- monoclinic P21/c HfO<sub>2</sub> co-doped with La (6.25%) and Mo (3.12%) on the cation sublattice, cell and ions relaxed to zero stress, single Hf<sub>29</sub>La<sub>2</sub>MoO<sub>64</sub> SQS cell: r2SCAN+rVV10 effective coordination number of lanthanum 6.6, average bond distance of La to its bonded neighbors 2.349 Å, effective coordination number of hafnium 6.7, average bond distance of Hf to its bonded neighbors 2.129 Å, effective coordination number of molybdenum 5.6, average bond distance of Mo to its bonded neighbors 1.939 Å
- tetragonal (P42/nmc) Hf0.5Zr0.5O2 with La on 6.25% of the cation sites and compensating vacancies on 1.56% of the O sites, stress-free, one quasi-random Hf15Zr15La2O63 cell: r2SCAN+rVV10 (remark: the tetragonal cell is distorted, and is tetragonal only on average; the atoms moved further after the cell was relaxed, which leaves some stress) effective coordination number of lanthanum 7.0, average bond distance of La to its bonded neighbors 2.421 Å, effective coordination number of hafnium 6.4, average bond distance of Hf to its bonded neighbors 2.125 Å, effective coordination number of zirconium 6.8, average bond distance of Zr to its bonded neighbors 2.160 Å
- tetragonal (P42/nmc) Hf<sub>0.5</sub>Zr<sub>0.5</sub>O<sub>2</sub>:La,F with La at a cation-site fraction of 12.5% and F at an anion-site fraction of 6.25%, cell and ions relaxed to zero stress, single Hf<sub>14</sub>Zr<sub>14</sub>La<sub>4</sub>O<sub>60</sub>F<sub>4</sub> SQS cell: r2SCAN+rVV10 (remark: the tetragonal cell is distorted, and is tetragonal only on average) effective coordination number of lanthanum 7.8, average bond distance of La to its bonded neighbors 2.435 Å, effective coordination number of hafnium 6.3, average bond distance of Hf to its bonded neighbors 2.125 Å, effective coordination number of zirconium 6.8, average bond distance of Zr to its bonded neighbors 2.153 Å
- lanthanum-doped tetragonal HfO<sub>2</sub> (space group P42/nmc) with La on 6.25% of its cation sites and compensating vacancies on 1.56% of its O sites, polar-phase (001) in-plane lattice, ε<sub>∥</sub> = -1%, this phase in its lowest-energy epitaxial orientation, single quasirandom Hf<sub>30</sub>La<sub>2</sub>O<sub>63</sub> supercell: r2SCAN+rVV10 (remark: the tetragonal cell is distorted, and is tetragonal only on average) effective coordination number of lanthanum 7.6, average bond distance of La to its bonded neighbors 2.430 Å, effective coordination number of hafnium 6.6, average bond distance of Hf to its bonded neighbors 2.124 Å, effective coordination number of oxygen 3.3, average bond distance of O to its bonded neighbors 2.132 Å
- polar o-ZrO<sub>2</sub> with 12.5% of the cations replaced by La and 3.12% of the O sites left vacant as compensation, (111) film, biaxial strain ε = 0%, one quasi-random cation arrangement in a Zr<sub>28</sub>La<sub>4</sub>O<sub>62</sub> cell: r2SCAN+rVV10 (remark: the polar phase is strongly distorted) effective coordination number of lanthanum 7.3, average bond distance of La to its bonded neighbors 2.430 Å, effective coordination number of zirconium 6.5, average bond distance of Zr to its bonded neighbors 2.146 Å, effective coordination number of oxygen 3.3, average bond distance of O to its bonded neighbors 2.162 Å
- ZrO<sub>2</sub>:La (6.25 cat%) in the monoclinic P21/c phase with compensating V_O on 1.56% of sites, cell and ions relaxed to zero stress, single Zr<sub>30</sub>La<sub>2</sub>O<sub>63</sub> SQS cell: r2SCAN+rVV10 effective coordination number of lanthanum 6.2, average bond distance of La to its bonded neighbors 2.364 Å, effective coordination number of zirconium 6.6, average bond distance of Zr to its bonded neighbors 2.143 Å, effective coordination number of oxygen 3.4, average bond distance of O to its bonded neighbors 2.149 Å
- lanthanum and tantalum co-doped HfO<sub>2</sub>, antipolar orthorhombic phase (Pbca), at 12.5% and 12.5% of cation sites, respectively, cell and ions relaxed to zero stress, single Hf<sub>24</sub>La<sub>4</sub>Ta<sub>4</sub>O<sub>64</sub> SQS cell: r2SCAN+rVV10 effective coordination number of lanthanum 6.8, average bond distance of La to its bonded neighbors 2.366 Å, effective coordination number of hafnium 6.7, average bond distance of Hf to its bonded neighbors 2.141 Å, effective coordination number of tantalum 6.5, average bond distance of Ta to its bonded neighbors 2.045 Å
- Hf<sub>0.75</sub>Zr<sub>0.25</sub>O<sub>2</sub>:La (12.5 cat%) in the monoclinic P21/c phase with compensating V_O on 3.12% of sites, cell and ions relaxed to zero stress, single Hf<sub>21</sub>Zr<sub>7</sub>La<sub>4</sub>O<sub>62</sub> SQS cell: r2SCAN+rVV10 effective coordination number of lanthanum 6.6, average bond distance of La to its bonded neighbors 2.394 Å, effective coordination number of hafnium 6.5, average bond distance of Hf to its bonded neighbors 2.126 Å, effective coordination number of zirconium 6.4, average bond distance of Zr to its bonded neighbors 2.133 Å
- antipolar Pbca phase of Hf<sub>0.5</sub>Zr<sub>0.5</sub>O<sub>2</sub> with La substituted on 6.25% of the cation sites and 1.56% of the O sites vacant for charge compensation, polar-phase (001) in-plane lattice, ε<sub>∥</sub> = +1%, this phase in its lowest-energy epitaxial orientation, single quasirandom Hf<sub>15</sub>Zr<sub>15</sub>La<sub>2</sub>O<sub>63</sub> supercell: r2SCAN+rVV10 effective coordination number of lanthanum 6.5, average bond distance of La to its bonded neighbors 2.394 Å, effective coordination number of hafnium 6.8, average bond distance of Hf to its bonded neighbors 2.139 Å, effective coordination number of zirconium 6.6, average bond distance of Zr to its bonded neighbors 2.151 Å
- La-doped, O-deficient anatase TiO<sub>2</sub> (2 La_Ti + 1 V_O in 16 f.u.), stress-free P1 structure, lowest-energy arrangement identified: r2SCAN+rVV10 (remark: not checked against measurements; the anatase cell is partly reconstructed; functionals give different space groups) La effective coordination number 5.7, maximum displacement of lanthanum atoms from their ideal sites 1.59 Å, maximum displacement of oxygen atoms from their ideal sites 1.20 Å
- antipolar Hf<sub>0.5</sub>Zr<sub>0.5</sub>O<sub>2</sub> (orthorhombic, Pbca, No. 61) with cation-site occupancies of 3.12% La and 3.12% Ga and a compensating O-site vacancy fraction of 1.56%, cell and ions relaxed to zero stress, single Hf<sub>15</sub>Zr<sub>15</sub>LaGaO<sub>63</sub> SQS cell: r2SCAN+rVV10 effective coordination number of lanthanum 6.4, average bond distance of La to its bonded neighbors 2.423 Å, effective coordination number of hafnium 6.7, average bond distance of Hf to its bonded neighbors 2.127 Å, effective coordination number of zirconium 6.8, average bond distance of Zr to its bonded neighbors 2.149 Å
- antipolar orthorhombic (Pbca) ZrO2 with La on 6.25% of the cation sites and Ta on 6.25% of the cation sites, stress-free, one quasi-random Zr28La2Ta2O64 cell: r2SCAN+rVV10 effective coordination number of lanthanum 6.9, average bond distance of La to its bonded neighbors 2.379 Å, effective coordination number of zirconium 6.8, average bond distance of Zr to its bonded neighbors 2.151 Å, effective coordination number of tantalum 6.8, average bond distance of Ta to its bonded neighbors 2.054 Å
- ferroelectric HfO<sub>2</sub> (space group Pca2_1) doped with lanthanum at 12.5% of the cation sites in clusters of neighboring atoms and compensated by vacancies at 3.12% of the oxygen sites, unstrained Hf<sub>28</sub>La<sub>4</sub>O<sub>62</sub> supercell: r2SCAN+rVV10 (remark: the polar phase is strongly distorted) effective coordination number of lanthanum 6.5, average bond distance of La to its bonded neighbors 2.403 Å, effective coordination number of hafnium 6.4, average bond distance of Hf to its bonded neighbors 2.126 Å, effective coordination number of oxygen 3.2, average bond distance of O to its bonded neighbors 2.138 Å
- La,Nb-codoped polar orthorhombic HfO<sub>2</sub> (Pca2₁) with 6.25% La and 6.25% Nb on the cation sites, (001) film, biaxial strain ε = 0%, one quasi-random cation arrangement in a Hf<sub>28</sub>La<sub>2</sub>Nb<sub>2</sub>O<sub>64</sub> cell: r2SCAN+rVV10 effective coordination number of lanthanum 6.8, average bond distance of La to its bonded neighbors 2.368 Å, effective coordination number of hafnium 6.7, average bond distance of Hf to its bonded neighbors 2.133 Å, effective coordination number of niobium 6.4, average bond distance of Nb to its bonded neighbors 2.043 Å
- ZrO<sub>2</sub>:La (18.8 cat%) in the monoclinic P21/c phase with compensating V_O on 4.69% of sites, cell and ions relaxed to zero stress, single Zr<sub>26</sub>La<sub>6</sub>O<sub>61</sub> SQS cell: r2SCAN+rVV10 effective coordination number of lanthanum 6.6, average bond distance of La to its bonded neighbors 2.404 Å, effective coordination number of zirconium 6.3, average bond distance of Zr to its bonded neighbors 2.135 Å, effective coordination number of oxygen 3.2, average bond distance of O to its bonded neighbors 2.158 Å
- tetragonal Hf<sub>0.5</sub>Zr<sub>0.5</sub>O<sub>2</sub> in P42/nmc with La at 6.25% and Ce at 3.12% of the cation sites and O vacancies at 1.56% of the O sites for charge neutrality, cell and ions relaxed to zero stress, single Zr<sub>15</sub>Hf<sub>14</sub>La<sub>2</sub>CeO<sub>63</sub> SQS cell: r2SCAN+rVV10 effective coordination number of lanthanum 7.8, average bond distance of La to its bonded neighbors 2.424 Å, effective coordination number of hafnium 6.5, average bond distance of Hf to its bonded neighbors 2.131 Å, effective coordination number of zirconium 6.8, average bond distance of Zr to its bonded neighbors 2.164 Å
- polar orthorhombic (Pca21) ZrO2 with La on 6.25% of the cation sites and compensating vacancies on 1.56% of the O sites, with the dopants filling adjacent cation planes in turn, normal to the polar phase's b axis, stress-free, Zr30La2O63 cell: r2SCAN+rVV10 effective coordination number of lanthanum 6.9, average bond distance of La to its bonded neighbors 2.409 Å, effective coordination number of zirconium 6.6, average bond distance of Zr to its bonded neighbors 2.144 Å, effective coordination number of oxygen 3.3, average bond distance of O to its bonded neighbors 2.148 Å
- monoclinic (P21/c) ZrO2 with La on 6.25% of the cation sites and Nb on 6.25% of the cation sites, clamped to the polar phase's (001) plane at +2% biaxial strain, in its own lowest orientation, one quasi-random Zr28La2Nb2O64 cell: r2SCAN+rVV10 effective coordination number of lanthanum 6.7, average bond distance of La to its bonded neighbors 2.359 Å, effective coordination number of zirconium 6.6, average bond distance of Zr to its bonded neighbors 2.141 Å, effective coordination number of niobium 6.0, average bond distance of Nb to its bonded neighbors 2.028 Å
- TiO<sub>2</sub> in the rutile structure with La on 2 of the Ti sites and 1 O site left vacant in 8 formula units, most energetically favorable configuration examined, (110) film with +2% biaxial misfit strain, symmetry P1: r2SCAN+rVV10 (remark: not checked against measurements; the rutile cell is partly reconstructed; for one orientation of the dopants) La effective coordination number 6.1, maximum displacement of lanthanum atoms from their ideal sites 0.75 Å, maximum displacement of oxygen atoms from their ideal sites 0.83 Å
- ZrO<sub>2</sub> in the tetragonal P42/nmc phase with 3.12% lanthanum and 3.12% tantalum substitution on the cation sublattice, cell and ions relaxed to zero stress, single Zr<sub>30</sub>LaTaO<sub>64</sub> SQS cell: r2SCAN+rVV10 effective coordination number of lanthanum 7.8, average bond distance of La to its bonded neighbors 2.397 Å, effective coordination number of zirconium 6.6, average bond distance of Zr to its bonded neighbors 2.153 Å, effective coordination number of tantalum 4.4, average bond distance of Ta to its bonded neighbors 1.935 Å
- monoclinic (P21/c) Hf<sub>0.5</sub>Zr<sub>0.5</sub>O<sub>2</sub> where La occupies 6.25% of the cation sites and F occupies 3.12% of the anion sites, cell and ions relaxed to zero stress, single Hf<sub>15</sub>Zr<sub>15</sub>La<sub>2</sub>O<sub>62</sub>F<sub>2</sub> SQS cell: r2SCAN+rVV10 effective coordination number of lanthanum 6.7, average bond distance of La to its bonded neighbors 2.352 Å, effective coordination number of hafnium 6.6, average bond distance of Hf to its bonded neighbors 2.129 Å, effective coordination number of zirconium 6.7, average bond distance of Zr to its bonded neighbors 2.144 Å
- Ruddlesden-Popper-type Sr<sub>4</sub>Ti<sub>3</sub>O<sub>10</sub> with 2 La and 2 Al substituting for Sr and Ti, respectively, per 2 formula units, stress-free C2 structure, lowest-energy arrangement identified: r2SCAN+rVV10 (remark: not checked against measurements) La effective coordination number 11.8, maximum displacement of lanthanum atoms from their ideal sites 0.02 Å, average length of the bonds to aluminum 1.907 Å, minimum Al bond distance d<sub>min</sub> 1.883 Å, Al effective coordination number 6, maximum displacement of aluminum atoms from their ideal sites 0.04 Å
- tetragonal (P42/nmc) ZrO2 with La on 12.5% of the cation sites and Ta on 12.5% of the cation sites, stress-free, one quasi-random Zr24La4Ta4O64 cell: r2SCAN+rVV10 (remark: the tetragonal cell is distorted, and is tetragonal only on average) effective coordination number of lanthanum 7.9, average bond distance of La to its bonded neighbors 2.429 Å, effective coordination number of zirconium 6.7, average bond distance of Zr to its bonded neighbors 2.158 Å, effective coordination number of tantalum 4.8, average bond distance of Ta to its bonded neighbors 1.948 Å